Calculations on YAgOS (space group R-3m) with DFT (LDA) yield an enthalpy of formation of -2.31 eV atom⁻¹.
Calculations on BaIn2AgZn (space group No. 107) with SevenNet-l3i5 (machine-learned potential) yield an enthalpy of formation of -0.35 eV atom⁻¹.
With DFT-PBEsol, we obtain for Eu3Bi2 (space group No. 164) an enthalpy of formation of -0.85 eV atom⁻¹.
Calculations on SrMgAl2 (space group No. 160) with optPBE-vdW yield an enthalpy of formation of -0.14 eV atom⁻¹.